crystal  symmetry  system  functional  remark  ionization potential [eV]
(100)-oriented HgS$_3$Se$_2$Zn$_4$ surface  Imm2, #44  7.9 Å slab  DFT-LDA  -  5.69
Ca2CdO3  P-3m1  (10-10) surface, 5.9 Å film  DFT-LDA  -  4.90
(110)-oriented Br$_2$Cl$_4$Cs$_2$Hf surface  C2/m, #12  12.7 Å slab  HSE  -  6.85
(11-20)-oriented BaBr$_6$Ca$_2$ surface  P-31m, #162  11.0 Å slab  r²SCAN  -  7.25
(001)-oriented FOV surface  P4$_1$2$_1$2, #92  9.1 Å slab  HSE  -  5.29
(100)-oriented Ca$_4$S$_5$Sr surface  C2/m, #12  11.6 Å slab  HSE  -  5.05
(010)-oriented Mg$_2$N$_3$Ta surface  C2/m, #12  4.6 Å slab  HISS+SOC  -  4.99
PtS$_9$SeSn$_4$  Cm, #8  isolated sheet, 1-layer slab  r2SCAN+D3(BJ)+SOC  doubtful  6.77
FrLuSe2  R-3m  (11-20) surface, 4.1 Å film  r²SCAN  -  5.02
(101)-oriented Li$_6$S$_2$Se surface  I4/mmm, #139  4.0 Å slab  HSE  -  5.55
Pt$_3$S$_4$Se$_4$V  -  isolated sheet  r²SCAN  doubtful  5.70
Na2HgSe2  I4/mmm  (110) surface, 9.0 Å film  r²SCAN  -  5.26
(100)-oriented GaInTe$_3$ surface  C2, #5  19.1 Å slab  r²SCAN  doubtful: the cell's symmetry or starting geometry may have kept it from a lower structure  5.42
(11-20)-oriented LiNbO$_2$ surface  R3m, #160  5.8 Å slab  r2SCAN+D3(BJ)  -  3.01
(110)-oriented La$_2$O$_7$Si$_2$ surface  C2/m, #12  5.7 Å slab  HISS  -  6.88
(11-20)-oriented CoLaO$_6$Po surface  P312, #149  10.4 Å slab  HSE  -  6.81